First-principles data

the gas-phase reaction HfCp2Cl2 + SiH(NH2)3 → HfHCp2Cl + SiCl(NH2)3, second reactant: a molecular model of a hydride on nitride; surface modeled: silicon nitride | ωB97X-D3(BJ) | Hf–H internuclear separation for the new bond in the first-listed product: 1.83 Å | BO_Mayer(Hf–H) of the new bond in product 1: 0.95 | Hirshfeld charge of Hf in the first product: 0.45 e | Si-Cl distance (new bond, second product): 2.07 Å | BO_Mayer(Si–Cl) of the new bond in product 2: 1.10 | Hirshfeld charge of the silicon atom in the second product: 0.44 e
the gas-phase ligand exchange HfI4 + AlH3 → HfHI3 + AlH2I | ωB97X-D3(BJ) | Hf–H internuclear separation for the new bond in the first-listed product: 1.82 Å | BO_Mayer(Hf–H) of the new bond in product 1: 0.99 | Hirshfeld charge of Hf in the first product: 0.46 e | Al-I distance (new bond, second product): 2.45 Å | BO_Mayer(Al–I) of the new bond in product 2: 1.20 | Hirshfeld charge of the aluminum atom in the second product: 0.46 e
gaseous HfH(NMe2)3, name: tris(dimethylamido)hydridohafnium | ωB97X-D3(BJ) | centre-to-ligand Hf–H distance: 1.896 Å | centre-to-ligand Hf–N distance: 2.027 Å | ∠H–Hf–N: 108 degrees | angle between two Hf–N bonds: 111 degrees